crystal	symmetry	case	theory	remark	result
loss of one H atom from adsorbed CCHO to the Ir(211) surface, leaving CCO* and H*	-	-	optB88-vdW//rev-vdW-DF2	the same calculation in rev-vdW-DF2 missed its lab check	activation barrier from the adsorbed reactant 0.76 eV
amorphous InGaZnO4 cooled from the melt at 3 K/ps	-	In atom (bonded to 5 O at 2.03 to 2.27 Å), no defects, quench #5	LAK on r2SCAN geometries	such values missed their lab check, which had only other elements; a learned potential made the glass	quadrupole coupling C_Q of ¹¹⁵In 153 MHz
gas-phase reaction ScCp2(nPr) → ScCp2 + nPr	-	-	PBE0-D3(BJ)	not checked against measurements	bond dissociation enthalpy at 298 K 239.0 kJ/mol; reaction entropy at 298 K and 1 bar 217 J/(mol K)
θ-CuAl2(001) slab with one Mg atom substituted at the Cu site 1.0 Å below its Al-terminated surface	-	-	r2SCAN+rVV10 on rescaled rev-vdW-DF2 geometries	the same calculation in rev-vdW-DF2 missed its lab check on pure metals	substitution energy (Mg taken from solid Mg, Cu returned to solid Cu) 1.27 eV; segregation energy (from the like site 3.5 Å deep, negative if this site is favored) -0.65 eV
wurtzite AlN	P63mc	interstitial H next to interstitial N, in its lowest form at each charge	DFT-HSE06	not checked against measurements	lowest principal value of the elastic dipole (positive if it expands the crystal) (charge +1, Fermi level at the valence band top) 9.9 eV; middle principal value of the elastic dipole (positive if it expands the crystal) (charge +1, Fermi level at the valence band top) 15.6 eV; highest principal value of the elastic dipole (positive if it expands the crystal) (charge +1, Fermi level at the valence band top) 24.8 eV
hydroxylated monoclinic ZrO2 (-111) surface with a bridging OH density of 4.5 nm⁻²	-	reaction C6H6N* + H2 → aniline + H* at a full inhibitor layer of aniline (bound by aniline + OH* → C6H6N* + H2O; 2.3 per nm²), lateral cell area: 1.33 nm²	r2SCAN+rVV10	-	length of the new H-Zr bond in the product 1.95 Å
samarium-doped Hf0.5Zr0.5O2, antipolar orthorhombic phase (Pbca), 12.5% of cation sites doped, 3.12% of oxygen sites vacant as compensation	-	zero stress, one Hf14Zr14Sm4O62 special quasirandom structure (SQS)	r2SCAN+rVV10	not checked against measurements	shortest edge of the pseudocubic cell 5.079 Å; middle edge of the pseudocubic cell 5.142 Å; longest edge of the pseudocubic cell 5.274 Å
gadolinium-doped HfO2 in the polar Pca2_1 phase, Gd on 6.25% of cation sites with compensating V_O on 1.56% of O sites	-	(001) film, -2% biaxial strain, Hf30Gd2O63 SQS cell, single domain, axis 1 = long axis, axis 3 ∥ P (fluorite reference)	DFT (LDA)	not checked against measurements	piezoelectric constant d33,f of a clamped film (along its normal) -2.53 pm/V
gas-phase ion-pair process e⁻ + Ir(PF3)4 → Ir(PF3)3⁺ + PF3⁻ + e⁻	-	-	ωB97M-V//ωB97X-D3(BJ)	not checked against measurements	thermochemical threshold energy at 0 K 9.53 eV
pristine CuO(111) surface	-	reaction Cu(hfac)* + Hhfac(g) → Cu(hfac)2* + H* (on O) at a top Cu atom (originally bonded to 3 O), lateral cell area of 1.39 nm²	HSE06-D3(BJ)//r2SCAN+rVV10	not checked against measurements; a state may be metastable; crowded by its periodic images; r2SCAN+rVV10 distorts this crystal's cell	reaction energy of the ligand's uptake -0.75 eV
NbAs	I41md	free-standing 0.81 nm diameter [100] nanowire, 10 atoms per repeat, as Nb5As5	DFT-r2SCAN	-	share of the bulk's bonds lost in the ideal cut (bonds of up to 3.16 Å) 27 %; share of undercoordinated atoms in the ideal cut 80 %
ZrN	Fm-3m	random distribution of nitrogen vacancies, defect-to-lattice-site ratio 5.8:100, corresponding to 12% of the nitrogen positions	DFT-PBEsol	-	density of states at the Fermi level 0.35 states/(eV atom)
amorphous In-Zn oxide (In:Zn = 1:3)	-	O atom (neighbours Zn at 1.94 Å (which has 5 O), In at 2.08 Å (5 O), In at 2.16 Å (6 O)), defect-free, quenched sample 2, 1 eV broadening, energy scale calibrated to ZnO's measured peak	r2SCAN with half a core hole	such values missed their lab check; a learned potential made the glass	onset of the O K-edge absorption (where the cross-section reaches 0.25 Mb) 531.32 eV; centroid of the O K-edge absorption (over 528 to 548 eV) 538.26 eV; peak energy of the O K-edge absorption (1st of 3 peaks) 533.1 eV; peak energy of the O K-edge absorption (2nd of 3 peaks) 536.6 eV; peak energy of the O K-edge absorption (3rd of 3 peaks) 545.3 eV
Cu	Fm-3m	[001] step on the (110) surface, 9-fold coordinated Cu atom (neighbors within 3.03 Å) on the stepped (430) surface with 8.8 Å wide terraces and unreconstructed single-layer steps	DFT-PBEsol	-	outward displacement from the bulk site (normal to the vicinal surface) 0.00 Å; mean change in its bond lengths from the bulk -0.6 %; centre of its occupied d states (relative to the Fermi level) -2.58 eV
C	Fd-3m	Fe on C's site, net spin 1 μB at charge +1 and 0 μB at charge 0	DD-r2SCAN	-	transition level above valence band (+1/0) 0.52 eV; transition level below conduction band (+1/0) 5.07 eV
gadolinium-doped Hf0.5Zr0.5O2 in the polar Pca2_1 phase, Gd on 12.5% of cation sites with compensating V_O on 3.12% of O sites	-	(001) film, 0% biaxial strain, Hf14Zr14Gd4O62 SQS cell, single domain, axis 1 = long axis, axis 3 ∥ P (fluorite reference)	r2SCAN+rVV10	not checked against measurements	elastic constant C44 76 GPa; elastic constant C55 63 GPa; elastic constant C66 100 GPa